First-principles data

W2MoS3Se3 [Cm], under biaxial strain of -0.8% in the (001) plane by GFN1-xTB (tight binding) => strain energy 1.032 meV per atom, mean in-plane stress σ∥ (positive = tensile) -1.178 GPa
NaAgSe [P4/nmm], +0.75% biaxial strain in the (001) plane by LDA => strain energy 0.424 meV per atom, mean in-plane stress σ∥ (positive = tensile) 0.522 GPa
Li2HOI [Pnma], +1.8% [100]/[010] shear strain by PBE => strain energy 0.122 meV per atom, stress in shear 0.102 GPa
NiCoAl [F-43m], -0.75% biaxial strain in the (001) plane by EAM (force field) => strain energy 0.736 meV per atom, mean in-plane stress σ∥ (positive = tensile) -1.153 GPa
tetragonal zirconia, +0.75% uniaxial deformation along [110] by PET-OMAD-S (machine-learned potential) => strain energy 0.788 meV per atom, uniaxial stress (+ tensile, − compressive) 3.029 GPa
SnSiO4 [Cmmm], uniaxial [100] strain of +1%, laterally clamped by LDA => strain energy 1.542 meV per atom, uniaxial stress (+ tensile, − compressive) 5.378 GPa
C2SiN4 [Cc], +1.5% [010]/[001] shear strain by MACE-MPA-0 (machine-learned potential) => strain energy 0.506 meV per atom, stress in shear 1.401 GPa
Ca2Mn2N [P4/mmm], under biaxial strain of +0.5% in the (001) plane by CHGNet 0.3.0 (machine-learned potential) => strain energy 0.192 meV per atom, mean in-plane stress σ∥ (positive = tensile) 0.394 GPa
strontium titanate [Amm2], +1.6% uniaxial deformation along [100] by PET-MAD-S 1.6 (machine-learned potential) => strain energy 2.451 meV per atom, uniaxial stress (+ tensile, − compressive) 4.079 GPa
TaSbO5 [Pm], under biaxial strain of -3% in the (001) plane by SevenNet-l3i5 (machine-learned potential) (remark: doubtful) => strain energy 29.18 meV per atom, mean in-plane stress σ∥ (positive = tensile) -10.33 GPa
β-cristobalite SiO2 [I-42d], +0.5% biaxial strain in the (001) plane by non-SCC DFTB (tight binding) => strain energy 0.085 meV per atom, mean in-plane stress σ∥ (positive = tensile) 0.195 GPa
Zr4Nb2C3N3 [P-3m1], +3.6% uniaxial strain along [11-20] by PET-OMat-S (machine-learned potential) => strain energy 16.78 meV per atom, uniaxial stress (+ tensile, − compressive) 12.14 GPa
LaYNb2O8 [C2], -1% uniaxial strain along [010] by PBE => strain energy 0.567 meV per atom, uniaxial stress (+ tensile, − compressive) -1.382 GPa
Ge3SiO8 [R-3], under biaxial strain of +2.4% in the (0001) plane by rigid-ion Morse (force field) => strain energy 15.00 meV per atom, mean in-plane stress σ∥ (positive = tensile) 11.09 GPa
Ga2PSb [P-4m2], +1.5% biaxial strain in the (001) plane by PBEsol => strain energy 3.320 meV per atom, mean in-plane stress σ∥ (positive = tensile) 1.531 GPa
Ge2SSe [Pmc21], under biaxial strain of +1.5% in the (001) plane by LDA => strain energy 3.287 meV per atom, mean in-plane stress σ∥ (positive = tensile) 1.609 GPa
Fe7Co [Im-3m], +2.4% biaxial strain in the (001) plane, other dimensions held by PBEsol (remark: doubtful) => strain energy 17.00 meV per atom
HfZr2TiO8 [I-4], -1% uniaxial strain along [110] by PBEsol => strain energy -0.130 meV per atom, uniaxial stress (+ tensile, − compressive) 0.280 GPa
Mg2SnSiO6 [R3], +1.2% uniaxial strain along [0001] by MACE-MPA-0+D3(BJ) (machine-learned potential) => strain energy 1.155 meV per atom, uniaxial stress (+ tensile, − compressive) 2.982 GPa
Hg2STe [P3m1], -1% uniaxial strain along [0001] by PBE => strain energy 0.539 meV per atom, uniaxial stress (+ tensile, − compressive) -0.537 GPa
Au3PdCu4Sn4 [Amm2], -2.25% uniaxial strain along [100], other dimensions held by PBE (remark: doubtful) => strain energy 4.996 meV per atom
Ta3NbC4 [C2/m], +1.6% uniaxial strain along [010], other dimensions held by PET-OMat-S (machine-learned potential) => strain energy 4.684 meV per atom, uniaxial stress (+ tensile, − compressive) 8.052 GPa
zinc blende ZnS [F-43m], under biaxial strain of -1.5% in the (001) plane by PET-OMat-S (machine-learned potential) => strain energy 2.676 meV per atom, mean in-plane stress σ∥ (positive = tensile) -1.423 GPa
BaSr2Ti2SnO9 [P3m1], under biaxial strain of +3% in the (11-20) plane by rigid-ion Morse (force field) => strain energy 22.23 meV per atom, mean in-plane stress σ∥ (positive = tensile) 8.890 GPa
silicon carbide [P63/mmc], +1% uniaxial deformation along [11-20] by CHGNet 0.3.0 (machine-learned potential) => strain energy 1.050 meV per atom, uniaxial stress (+ tensile, − compressive) 3.833 GPa
Hf3AuZn2 [P-3m1], +2% uniaxial deformation along [0001] by PET-MAD-S 1.6 (machine-learned potential) => strain energy 1.947 meV per atom, uniaxial stress (+ tensile, − compressive) 1.639 GPa
B11 TiCu, under biaxial strain of +0.75% in the (110) plane by EAM (force field) => strain energy 1.100 meV per atom, mean in-plane stress σ∥ (positive = tensile) 1.554 GPa
TiSi3O8 [P3m1], under biaxial strain of +4.5% in the (10-10) plane by r2SCAN (remark: doubtful) => strain energy 45.66 meV per atom
Ga4TeSeS2 [P3m1], +1.5% biaxial strain parallel to (0001), zero out-of-plane strain by rVV10 => strain energy 3.740 meV per atom, mean in-plane stress σ∥ (positive = tensile) 1.517 GPa
dimolybdenum nitride [R-3m], uniaxial [0001] strain of +1.5%, laterally clamped by MACE-MPA-0 (machine-learned potential) => strain energy 4.064 meV per atom, uniaxial stress (+ tensile, − compressive) 7.180 GPa
AlInGa2S6 [R3], +2.4% biaxial strain parallel to (0001), zero out-of-plane strain by PBEsol (remark: doubtful) => strain energy 14.43 meV per atom
carbon, isolated sheet, uniaxial strain of +1% in the sheet plane, transverse to the shortest primitive vector by GFN1-xTB (tight binding) (remark: doubtful: the k-mesh, or the interpolation on it, may be too coarse) => strain energy 2.332 meV per atom, uniaxial stress (tension positive) 3.126 N/m